DFT-r2SCAN predicts that a Zn atom (bonded to 3 O; to 4 O without the defect; 1.76 Å from the defect) at an O vacancy (charge 0; the missing O was bonded to 4 Zn; nearest metals Zn at 1.6 Å, Zn at 1.7 Å, Zn at 1.8 Å, Zn at 2.0 Å and Zn at 3.4 Å) in amorphous indium-zinc oxide (1:5 In:Zn) (remark: such values missed their lab check; a learned potential made the glass) has a quadrupole coupling C_Q of ⁶⁷Zn of -28.9 MHz and a field-gradient asymmetry η of 0.69.
HSE06 on r2SCAN geometries predicts that an O atom (bonded to 3 Ga; 2.61 Å from the defect) at interstitial H (charge -1; as H on metal; nearest metals Ga at 1.7 Å, Ga at 1.8 Å, Ga at 2.7 Å, Ga at 3.2 Å and Ga at 3.2 Å) in amorphous indium-gallium oxide (1:5 In:Ga) (remark: such values missed their lab check; a learned potential made the glass; usually not the lowest form at this charge) has a quadrupole coupling C_Q of ¹⁷O of 6.11 MHz.
DFT-r2SCAN predicts that Mg incorporated on the B sublattice paired with C incorporated on the N sublattice in c-BN (charge 0, C3v symmetry, atom: the defect's C, with 3 B and 1 Mg as neighbours) has an on-site force constant (stiffest axis, with all other atoms held) of 38.8 eV/Å², an on-site force constant (middle axis, with all other atoms held) of 37.3 eV/Å² and an on-site force constant (softest axis, with all other atoms held) of 34.8 eV/Å².
DFT-r2SCAN predicts that an In atom (bonded to 5 O; 2.54 Å from the defect) at an O vacancy holding two H (charge +2; as one H on metal and a hydroxyl; the missing O was bonded to 2 Ga; nearest metals Ga at 1.8 Å, Ga at 2.0 Å, Ga at 2.7 Å, In at 3.3 Å and In at 3.5 Å) in amorphous In-Ga oxide (In:Ga = 1:2) (remark: not checked against measurements; a learned potential made the glass; without the cell's charged background, about 0.2 eV higher per unit of positive charge; with the core hole its sign may differ) has an initial-state In 1s binding-energy shift (relative to its element's mean in the defect-free film) of 0.54 eV and an initial-state In 1s binding-energy shift (relative to the same atom without the defect) of 0.01 eV.
DFT-r2SCAN predicts that Ir incorporated on the Sr sublattice in orthorhombic SrBi$_{2}$Ta$_{2}$O$_{9}$ in Cmc2$_{1}$ has a Bader charge of the Ir atom (defect charge +3) of 1.88 e, a Bader charge of the Ir atom (defect charge +2) of 1.70 e, a Bader charge of the Ir atom (defect charge +1) of 1.36 e and a Bader charge of the Ir atom (defect charge -1) of 0.62 e.
DFT-r2SCAN gives C migration by the interstitial mechanism in V2N in P-31m (on the way C takes a site of N and pushes that atom out, at the highest saddle for diffusion along [001], C next to 6 V, host N displaced off the lattice sites) (remark: rough, from a coarse k-mesh) a relaxation volume of 6.7 Å³.
r2SCAN ΔSCF gives an O atom (bonded to 3 Al at 1.73 to 1.90 Å; bonded to the added Al; 2.8 Å into the amorphous Al2O3 from the electrode's outer plane) at Al on Mo's site (1.0 Å outside the electrode's outer plane) in a stack of amorphous Al2O3 between Mo(110) electrodes with 6.2 more O per nm² (remark: atoms' shifts narrowly missed their lab check; one small model of the interface; the stack has a lower, rebuilt form; the oxide's binding energies are probably too high) a core-level O 1s binding energy (from the Fermi level, calibrated to one measured line) of 531.58 eV.
DFT-HSE06 predicts that B on Al's site next to a vacancy of N in wurtzite AlN in P63mc (charge 0, spin 1/2, about Cs symmetry, nucleus: N with 1 B at 1.62 Å and 3 Al at 1.91 to 1.94 Å, 1.62 Å from the atom with the most spin, mean of 2 alike) has a net p spin on the atom (in its PAW sphere) of 0.011 electrons.
r2SCAN+rVV10 gives the ligand transfer F* + NbCl5 → Cl* + NbFCl4, which hands Cl to a top Ga atom (originally bonded to 5 F) on five-coordinate site of GaF$_{3}$(01$\bar{1}$2) (2.01 nm² supercell) (remark: this method missed its lab check on barriers; a lower path may exist; no saddle was found; the ligand ends on another atom) an activation barrier (from the adsorbed state) of 1.35 eV.
r2SCAN on HSE06 geometries predicts that P incorporated on the N sublattice paired with Fe incorporated on the Ga sublattice in wurtzite GaN (charge +1, spin 2, about C3v symmetry, nucleus: Ga with 3 N at 1.92 to 1.93 Å and 1 P at 2.26 Å, 3.71 Å from the atom with the most spin, mean of 3 alike) (remark: may be spin-contaminated; the isotropic part lacks core polarization; in a test radical the isotropic part was over 25% off the all-electron value) has an isotropic ⁶⁹Ga hyperfine coupling a of 7.70 MHz and an axial ⁶⁹Ga hyperfine coupling b (A∥ = a + 2b) of 1.85 MHz.
DFT-HSE06 predicts that C incorporated on the S sublattice in S3 Se1 Zn4 in P$\bar{4}$3m (ordered alloy) has a zero phonon line (hole capture at charge -2) of 1.83 eV, a relaxation energy (hole capture at charge -2) of 0.56 eV, a mean phonon energy (hole capture at charge -2) of 26 meV, a lower bound on the Huang Rhys factor (hole capture at charge -2) of 21.8, a classical barrier to nonradiative capture (hole capture at charge -2) of 0.72 eV and an emission peak if radiative (hole capture at charge -2) of 1.27 eV.
DFT-r2SCAN predicts that a free-standing 1.48 nm thick (11-20) film of Pd2Al3 in P-3m1 (7 atomic layers) (remark: this method missed its lab check on elements' work functions) has a work function of 4.77 eV.
r2SCAN on HSE06 geometries gives Cr incorporated on the Al sublattice in α-Al$_{2}$O$_{3}$ in R$\bar{3}$c (charge +2, spin 1/2, about C1 symmetry, nucleus: O with 1 Cr at 1.68 Å and 3 Al at 1.99 to 2.23 Å, 1.68 Å from the atom with the most spin) a net spin on the atom (in its Voronoi cell) of -0.091 electrons.
rev-vdW-DF2 gives Al(N(CH3)2)2Cp adsorbed on Al/Cu-terminated η2-CuAl(001) (axes b < c < a) (remark: an adsorbate's ring lies on the surface, and has nearly left its metal) a shortest bond from adsorbate Al to surface Cu of 2.38 Å, a shortest bond from adsorbate Al to surface Al of 2.82 Å, a shortest bond from adsorbate N to surface Al of 2.06 Å, a shortest bond from adsorbate C to surface Al of 2.10 Å, a Al-N bond length within the adsorbate of 1.99 Å and a longest C-N bond length within the adsorbate of 1.49 Å.
harmonic transition-state theory on rev-vdW-DF2 predicts that the reaction MoCp(CO)2* → Mo(CO)2* + (Cp)* on Mo(110) precovered with 11.4 O per nm² (supercell area of 1.75 nm²) (remark: this method missed its lab check on clean surfaces' barriers; the layer has a lower arrangement that the search missed; the barrier may be far too high, as the path may not begin at the reactant's lowest pose; the surface itself rearranges; the layer rearranges into a higher form than its reference, and a lower one may exist; the saddle is mainly another motion than the bond's breaking) has a log10 of the forward rate constant in s⁻¹ (200 °C) of -19.6, a log10 of the forward rate constant in s⁻¹ (300 °C) of -13.6 and a log10 of the forward rate constant in s⁻¹ (400 °C) of -9.4.
DFT-r2SCAN gives Mo3Al in Pm-3n (Cr3Si-type structure, in shear on (001) along [110], other stresses relaxed) a strain energy (at 1.4% shear strain) of 1.0 meV/atom, a strain energy (at 3.5% shear strain) of 6.4 meV/atom, a strain energy (at 7% shear strain) of 25.5 meV/atom, a strain energy (at 10.5% shear strain) of 56.9 meV/atom, a strain energy (at 14% shear strain) of 99.6 meV/atom and a strain energy (at 17.5% shear strain) of 152.5 meV/atom.
LAK on r2SCAN geometries gives BP (F-43m) with Te on 1.56% of the P sites (6.7×10²⁰ cm⁻³) (periodic array of neutral dopants, at the undoped r2SCAN lattice, no spin-orbit coupling) (remark: the same calculation in HSE06 missed its lab check) a Fermi level above the valence band edge of 1.913 eV, an optical effective mass of the electrons of 0.379 m_e and a unscreened plasma energy of 1.56 eV.
LDA + Kubo-Greenwood on PBEsol geometries predicts that randomly distributed Si vacancies in Si2 V1 in P6$_{2}$22 (defect concentration 5.8 per 100 sites overall, 9% on the Si sublattice, FM starting configuration, frozen lattice, orientationally averaged, 1/ρ = 1/ρ_↑ + 1/ρ_↓) (remark: spin mixing could raise it; the host has few or slow carriers, so it may be off severalfold) has a residual resistivity of 165 μΩ cm and a residual resistivity per defect concentration of 28 μΩ cm per % of sites.
RPBE//rev-vdW-DF2 predicts that the reaction cyclo[CH2CH2CHCHCH]* → CpH* + H* on Al/Cu-terminated θ-CuAl2(101) (remark: not checked against measurements) has a reaction energy (each species adsorbed separately) of 0.53 eV.
RPBE//rev-vdW-DF2 gives the reaction CH3OH* → CH3O* + H* on Ru(10-15) precovered with 2.4 Me-amd per nm² (1.69 nm² cell, Me-amd: N,N'-dimethylacetamidinate) (remark: any barrier to entering the layer is left out) an energy of the transition state relative to the gas-phase reactant of 0.98 eV.
HISS gives vanadium incorporated on the Si sublattice paired with Cl incorporated on the C sublattice in 4H-SiC (on the quasi-cubic site of C and the quasi-cubic site of Si, net spin 3 μB at charge +1 and 2 μB at charge 0) (remark: the spin is unsure; a lower electronic state was found; such values missed their lab check) a relaxation energy (charge +1, from the geometry of charge 0) of 0.59 eV, a Huang Rhys factor (charge +1, from the geometry of charge 0) of 9.7, an effective phonon energy (charge +1, along the +1/0 configuration coordinate) of 56 meV, a relaxation energy (charge 0, from the geometry of charge +1) of 0.38 eV, a Huang Rhys factor (charge 0, from the geometry of charge +1) of 6.0 and an effective phonon energy (charge 0, along the +1/0 configuration coordinate) of 55 meV.
r2SCAN+rVV10 gives a single Ru adatom at a close-packed step of Au(100) (remark: this method missed its lab check on barriers; the adatom is metastable, as it's lower once it enters or rearranges the surface) a hopping barrier on the upper terrace of 1.022 eV, a hopping barrier along the step's foot of 0.565 eV, a barrier for descending the step by a hop, from its upper edge of 1.318 eV and a Ehrlich-Schwoebel barrier by a hop (descent saddle less terrace saddle) of 0.291 eV.
ωB97M-V/C-PCM//B3LYP-D4 predicts that the wet-chemical oxidation of the Ge-Si bond in SiGe (GeH$_{3}$-SiH$_{3}$ cluster) by F⁻-containing aqueous H$_{2}$O$_{2}$ (3 extra explicit H2O, preassociated etchant at 1 mol/L, multistep oxidation) (remark: this method missed its lab check; ωB97M-V's barriers for Ge and SiGe are far above those from measured etch rates) has a Gibbs energy barrier at 25 °C (largest rise from the reactants or any minimum reached first) of 90.0 kJ/mol and a log10 of the Eyring rate per bond in s⁻¹ (25 °C, 1 mol/L of preassociated etchant) of -3.0.
r2SCAN+rVV10 predicts that cubic rocksalt (B1) AlN with boron and lanthanum substituting 8.33% and 8.33% of the cations, respectively (zero external stress, random alloy modelled by one Al$_{40}$B$_{4}$La$_{4}$N$_{48}$ SQS) has an effective coordination number of N of 3.9 and a mean bond length of N of 1.893 Å.
PBEsol on r2SCAN geometries predicts that Al substituting for Ti at the unstable stacking fault for 1/3[$\bar{1}$2$\bar{1}$0] slip on (10$\bar{1}$0) in Ti in P6$_{3}$/mmc (remark: not checked against measurements) has a segregation energy (on the site nearest the fault plane, negative if bound) of 0.224 eV and a segregation energy (on the lowest site near the fault, negative if bound) of -0.013 eV.
DFT-HSE06 gives an interstitial atom of N sitting inside the free-standing InSe monolayer (remark: not checked against measurements) a binding energy of the free neutral atom to the sheet (positive if bound) of 2.06 eV.
r2SCAN+rVV10 predicts that polar o-Hf$_{0.5}$Zr$_{0.5}$O$_{2}$ with 6.25% of the cations replaced by Ca and 3.12% of the O sites left vacant as compensation (film orientation (111), biaxial strain 0%, one Hf$_{15}$Zr$_{15}$Ca$_{2}$O$_{62}$ SQS, switching path: uniform, via Pbcm, oxygen through the cation planes) has a mean travel of the anions relative to the cations of 0.703 Å and an effective charge of an anion over its travel of -1.99 e.
HSE06 ΔSCF on r2SCAN+rVV10 geometries gives a surface Zr atom (bonded to 6 O, and to As of the adsorbate; 1.1 Å below the adsorbate-free surface's top heavy atom) beside intact adsorbed AsH3 on pristine ($\bar{1}$11) facet of m-ZrO$_{2}$ (coverage = 0.75/nm2) (remark: its lab check passed, but had no case like this; its calibration, in a metal, may not carry over; less sure for a transition metal in a compound) a core-level Zr 3d5/2 binding energy (from the vacuum level of the adsorbate-free surface, calibrated to one measured line) of 186.90 eV.
ωB97M-V/SMD//B3LYP-D4 with no outer waters predicts that the aqueous species Ce(C$_{3}$H$_{3}$O$_{4}$)(H$_{2}$O)$_{7}$³⁺ (tricapped trigonal prismatic, singlet, ligand bound by 2 carboxyl O, protonated at carboxyl O; ligand, in any protonation state: malonate) has a HOMO energy of -10.926 eV, a LUMO energy (may be a diffuse state) of -3.073 eV, a continuum solvation energy of -1864.7 kJ/mol and a dipole moment (about the center of mass) of 23.11 D.
DFT-r2SCAN predicts that an O atom (bonded to 4 In; to 3 In without the defect; 3.20 Å from the defect) at an O vacancy (charge +2; the missing O was bonded to 3 In and 1 Zn; nearest metals Zn at 1.8 Å, In at 2.5 Å, In at 2.7 Å, In at 2.7 Å and Zn at 3.0 Å) in amorphous In-Zn oxide (In:Zn = 1:1) (remark: such values missed their lab check; a learned potential made the glass; includes a lasting rearrangement of the glass) has a quadrupole coupling C_Q of ¹⁷O of 1.64 MHz and a field-gradient asymmetry η of 0.73.
DFT-r2SCAN gives vacancy-assisted Be migration in Al1 Sc1 in Pm$\bar{3}$m (substitutional on the Sc site, paired with a Sc vacancy, chemical potentials limited by the elemental phases or spontaneous vacancy formation, competing compounds neglected) (remark: this method missed its lab check; the whole cell distorts, so it may depend on the cell's size; may not be converged with the cell's size; an upper bound; diffusion in real samples may be far faster) an activation energy of diffusion with equilibrium vacancies (Sc-rich) of 2.72 eV and an activation energy of diffusion with equilibrium vacancies (Al-rich) of 1.74 eV.
r2SCAN+rVV10 predicts that monoclinic HfO$_{2}$, space group P21/c, doped with potassium (6.25% of cation sites) and containing 4.69% compensating oxygen vacancies (zero external stress, random alloy modelled by one Hf$_{30}$K$_{2}$O$_{61}$ SQS) has a monoclinic angle of 98.7 degrees and a volume per cation site of 34.59 Å³.